Relaxed structures from a DFT study of these cases:
- a 2-atom Cu cluster on Si(100)-(2×1), with one Cl on each dimer atom
- a single Cu adatom on Si(100)-(2×1), with one Cl on each dimer atom
- a 3-atom Cu cluster on Si(100)-(2×1), with one Cl on each dimer atom
- a 4-atom Cu cluster on Si(100)-(2×1), with one Cl on each dimer atom
- a 5-atom Cu cluster on Si(100)-(2×1), with one Cl on each dimer atom
- a 6-atom Cu cluster on Si(100)-(2×1), with one Cl on each dimer atom

They can include metastable forms and reference structures, such as a clean host or a free molecule. Learned potentials proposed many of the starting structures, and made any amorphous part.

A slab (Cl8Cu6H16Si56), relaxed in PBEsol with the first 32 atoms held:
86
Lattice="10.8715 0 0 0 10.8715 0 0 0 29.4" pbc="T T F"
H 0.806 0.807 2.004
H 6.24 0.805 2
H 1.913 1.914 2.004
H 7.35 1.915 2
H 3.524 3.525 2.004
H 8.958 3.523 2
H 4.631 4.632 2.004
H 10.068 4.633 2
H 0.804 6.241 2
H 6.241 6.242 2.004
H 1.914 7.351 2
H 7.349 7.35 2.004
H 3.522 8.959 2
H 8.959 8.96 2.004
H 4.632 10.069 2
H 10.066 10.068 2.004
Si 0 0.001 2.927
Si 5.436 0.001 2.927
Si 2.718 2.719 2.927
Si 8.154 2.719 2.927
Si 0 5.437 2.927
Si 5.436 5.437 2.927
Si 2.718 8.155 2.927
Si 8.154 8.155 2.927
Si 4.077 1.36 4.286
Si 9.513 1.36 4.286
Si 1.359 4.078 4.286
Si 6.795 4.078 4.286
Si 4.077 6.796 4.286
Si 9.513 6.796 4.286
Si 1.359 9.514 4.286
Si 6.795 9.514 4.286
Si 8.13 0.034 5.646
Si 5.468 2.695 5.646
Si 10.862 2.715 5.617
Si 8.149 5.428 5.617
Si 2.712 5.461 5.644
Si 0.024 8.149 5.644
Si 5.41 8.168 5.648
Si 2.732 10.847 5.649
Si 1.354 1.358 6.936
Si 4.117 4.102 6.923
Si 6.792 6.791 6.936
Si 9.537 9.553 6.922
Si 9.452 4.017 6.964
Si 6.787 1.353 7.101
Si 1.373 6.809 7.072
Si 4.05 9.486 7.081
Si 2.733 2.748 8.204
Si 8.183 8.171 8.204
Si 10.864 0.03 8.303
Si 5.466 5.429 8.304
Si 10.812 5.378 8.28
Si 8.166 2.732 8.473
Si 5.403 10.84 8.466
Si 2.711 8.147 8.567
Si 1.293 3.938 9.621
Si 9.369 6.728 9.62
Si 3.962 1.416 9.68
Si 6.851 9.399 9.68
Si 9.667 1.444 9.784
Si 6.88 4.233 9.786
Si 4.223 6.755 9.806
Si 1.319 9.66 9.805
Cu 1.004 6.449 10.134
Si 4.966 3.196 10.81
Si 8.632 10.402 10.809
Si 3.24 4.902 10.868
Si 10.338 8.676 10.867
Si 2.156 0.657 11.027
Si 6.09 7.594 11.028
Si 0.407 2.368 11.387
Si 7.799 5.845 11.393
Cu 9.569 4.137 11.804
Cu 1 4.655 11.856
Cu 10.084 6.44 11.858
Cu 9.023 1.812 12.081
Cu 7.245 3.586 12.081
Cl 5.326 2.437 12.793
Cl 5.374 8.356 12.816
Cl 2.915 10.811 12.816
Cl 7.878 10.765 12.794
Cl 2.946 5.131 13.009
Cl 10.567 8.385 13.009
Cl 0.014 1.425 13.492
Cl 6.846 5.446 13.492

A slab (Cl8Cu6H16Si56), relaxed in rev-vdW-DF2 with the first 32 atoms held:
86
Lattice="10.8715 0 0 0 10.8715 0 0 0 29.4" pbc="T T F"
H 0.806 0.807 2.004
H 6.24 0.805 2
H 1.913 1.914 2.004
H 7.35 1.915 2
H 3.524 3.525 2.004
H 8.958 3.523 2
H 4.631 4.632 2.004
H 10.068 4.633 2
H 0.804 6.241 2
H 6.241 6.242 2.004
H 1.914 7.351 2
H 7.349 7.35 2.004
H 3.522 8.959 2
H 8.959 8.96 2.004
H 4.632 10.069 2
H 10.066 10.068 2.004
Si 0 0.001 2.927
Si 5.436 0.001 2.927
Si 2.718 2.719 2.927
Si 8.154 2.719 2.927
Si 0 5.437 2.927
Si 5.436 5.437 2.927
Si 2.718 8.155 2.927
Si 8.154 8.155 2.927
Si 4.077 1.36 4.286
Si 9.513 1.36 4.286
Si 1.359 4.078 4.286
Si 6.795 4.078 4.286
Si 4.077 6.796 4.286
Si 9.513 6.796 4.286
Si 1.359 9.514 4.286
Si 6.795 9.514 4.286
Si 10.851 2.731 5.644
Si 8.166 5.416 5.645
Si 8.129 0.034 5.657
Si 5.468 2.695 5.657
Si 2.71 5.46 5.651
Si 0.023 8.146 5.651
Si 5.411 8.165 5.658
Si 2.729 10.848 5.658
Si 4.112 4.099 6.942
Si 9.533 9.549 6.939
Si 1.338 1.349 6.953
Si 6.783 6.774 6.954
Si 6.796 1.362 7.125
Si 9.482 4.046 7.059
Si 1.386 6.822 7.082
Si 4.054 9.49 7.096
Si 2.74 2.719 8.217
Si 8.152 8.181 8.213
Si 10.847 0.026 8.336
Si 5.463 5.41 8.34
Si 10.866 5.433 8.37
Si 8.167 2.732 8.531
Si 5.404 10.841 8.491
Si 2.717 8.152 8.565
Si 3.944 1.381 9.726
Si 1.368 3.868 9.742
Si 9.293 6.803 9.733
Si 6.816 9.382 9.727
Si 4.177 6.719 9.829
Si 1.283 9.613 9.826
Si 9.621 1.397 9.853
Si 6.836 4.185 9.859
Cu 0.361 5.809 10.639
Si 4.954 3.138 10.889
Si 3.243 4.848 10.936
Si 10.286 8.672 10.931
Si 8.578 10.386 10.886
Si 2.149 0.568 11.082
Si 6.003 7.587 11.084
Si 0.434 2.313 11.37
Si 7.748 5.878 11.373
Cu 9.586 4.154 11.869
Cu 9.072 1.844 12.246
Cu 7.273 3.649 12.253
Cu 0.955 4.426 12.513
Cu 9.851 6.393 12.521
Cl 5.298 2.369 12.864
Cl 5.282 8.336 12.882
Cl 2.889 10.712 12.88
Cl 7.823 10.733 12.867
Cl 3.032 5.158 13.099
Cl 10.597 8.468 13.096
Cl 10.862 1.371 13.682
Cl 6.778 5.41 13.697

A slab (Cl8Cu6H16Si56), relaxed in PBEsol with the first 32 atoms held:
86
Lattice="10.8715 0 0 0 10.8715 0 0 0 29.4" pbc="T T F"
H 0.806 0.807 2.004
H 6.24 0.805 2
H 1.913 1.914 2.004
H 7.35 1.915 2
H 3.524 3.525 2.004
H 8.958 3.523 2
H 4.631 4.632 2.004
H 10.068 4.633 2
H 0.804 6.241 2
H 6.241 6.242 2.004
H 1.914 7.351 2
H 7.349 7.35 2.004
H 3.522 8.959 2
H 8.959 8.96 2.004
H 4.632 10.069 2
H 10.066 10.068 2.004
Si 0 0.001 2.927
Si 5.436 0.001 2.927
Si 2.718 2.719 2.927
Si 8.154 2.719 2.927
Si 0 5.437 2.927
Si 5.436 5.437 2.927
Si 2.718 8.155 2.927
Si 8.154 8.155 2.927
Si 4.077 1.36 4.286
Si 9.513 1.36 4.286
Si 1.359 4.078 4.286
Si 6.795 4.078 4.286
Si 4.077 6.796 4.286
Si 9.513 6.796 4.286
Si 1.359 9.514 4.286
Si 6.795 9.514 4.286
Si 8.142 0.013 5.636
Si 5.444 2.716 5.636
Si 10.855 2.739 5.637
Si 2.709 5.446 5.639
Si 8.171 5.426 5.636
Si 0.012 8.133 5.63
Si 5.426 8.161 5.642
Si 2.729 10.862 5.63
Si 1.35 1.353 6.933
Si 9.502 9.493 6.939
Si 6.817 1.392 7.019
Si 4.087 4.089 6.967
Si 9.526 4.099 7.043
Si 1.337 6.771 7.026
Si 6.775 6.763 6.952
Si 4.093 9.54 7.033
Si 10.843 0.002 8.265
Si 2.722 2.701 8.268
Si 5.487 5.379 8.35
Si 8.116 8.15 8.272
Si 5.442 0.061 8.398
Si 8.158 2.77 8.435
Si 2.701 8.152 8.353
Si 10.858 5.439 8.488
Si 4.062 1.436 9.733
Si 4.085 6.727 9.704
Si 6.82 9.53 9.673
Si 1.29 9.562 9.726
Si 9.564 1.363 9.75
Si 1.419 3.898 9.826
Si 9.356 6.907 9.852
Si 6.794 4.076 9.95
Cu 8.995 4.623 10.543
Cu 1.904 7.389 10.452
Cu 0.367 5.69 10.822
Si 2.335 0.394 10.924
Si 5.733 7.87 10.902
Si 8.593 10.45 10.906
Si 0.603 2.006 10.976
Si 4.895 3.217 11.042
Si 3.19 4.949 11.001
Si 10.301 8.743 10.97
Si 7.338 6.174 11.093
Cu 8.311 2.553 11.494
Cu 10.391 3.895 12.239
Cu 9.573 6.232 12.378
Cl 7.924 0.503 12.725
Cl 5.231 8.456 12.813
Cl 2.781 10.684 12.856
Cl 5.311 2.667 13.004
Cl 2.972 5.329 13.037
Cl 10.489 8.353 13.072
Cl 0.449 2.16 13.184
Cl 7.507 5.959 13.267

A slab (Cl8Cu6H16Si56), relaxed in rev-vdW-DF2 with the first 32 atoms held:
86
Lattice="10.8715 0 0 0 10.8715 0 0 0 29.4" pbc="T T F"
H 0.806 0.807 2.004
H 6.24 0.805 2
H 1.913 1.914 2.004
H 7.35 1.915 2
H 3.524 3.525 2.004
H 8.958 3.523 2
H 4.631 4.632 2.004
H 10.068 4.633 2
H 0.804 6.241 2
H 6.241 6.242 2.004
H 1.914 7.351 2
H 7.349 7.35 2.004
H 3.522 8.959 2
H 8.959 8.96 2.004
H 4.632 10.069 2
H 10.066 10.068 2.004
Si 0 0.001 2.927
Si 5.436 0.001 2.927
Si 2.718 2.719 2.927
Si 8.154 2.719 2.927
Si 0 5.437 2.927
Si 5.436 5.437 2.927
Si 2.718 8.155 2.927
Si 8.154 8.155 2.927
Si 4.077 1.36 4.286
Si 9.513 1.36 4.286
Si 1.359 4.078 4.286
Si 6.795 4.078 4.286
Si 4.077 6.796 4.286
Si 9.513 6.796 4.286
Si 1.359 9.514 4.286
Si 6.795 9.514 4.286
Si 8.145 0.009 5.646
Si 5.446 2.715 5.648
Si 2.726 10.86 5.648
Si 10.857 2.741 5.65
Si 2.706 5.446 5.656
Si 8.175 5.425 5.651
Si 0.012 8.134 5.652
Si 5.425 8.161 5.651
Si 1.343 1.354 6.962
Si 6.819 1.386 7.037
Si 4.091 4.09 6.987
Si 6.781 6.771 6.969
Si 9.504 9.5 6.971
Si 9.531 4.096 7.073
Si 1.334 6.766 7.064
Si 4.08 9.519 7.056
Si 10.817 0.028 8.313
Si 2.729 2.698 8.296
Si 8.121 8.146 8.31
Si 5.447 0.039 8.412
Si 5.49 5.39 8.368
Si 2.69 8.135 8.414
Si 8.165 2.76 8.463
Si 10.86 5.433 8.544
Si 6.816 9.524 9.721
Si 1.269 9.551 9.748
Si 4.07 1.405 9.752
Si 4.079 6.709 9.761
Si 9.543 1.385 9.855
Si 1.451 3.901 9.883
Si 9.339 6.89 9.918
Si 6.803 4.082 9.965
Cu 1.93 7.419 10.648
Cu 9.002 4.572 10.717
Cu 0.364 5.689 10.925
Si 2.346 0.361 10.953
Si 0.633 2.001 11.036
Si 5.72 7.869 10.958
Si 10.289 8.74 11.022
Si 8.58 10.438 10.989
Si 4.949 3.158 11.069
Si 3.261 4.89 11.061
Si 7.33 6.168 11.151
Cu 8.292 2.517 11.714
Cu 10.42 3.891 12.44
Cu 9.643 6.188 12.597
Cl 7.998 0.306 12.915
Cl 5.234 8.453 12.885
Cl 2.81 10.63 12.885
Cl 5.43 2.582 13.026
Cl 3.036 5.287 13.108
Cl 10.503 8.416 13.148
Cl 0.513 2.097 13.27
Cl 7.466 5.957 13.337
